Formula	Symmetry	Theory	Remark	Hole mass (harmonic mean over directions) [m_e]
rhombohedral Cs3K3Te2SSe3	R3	DFT (LDA)	doubtful	1.737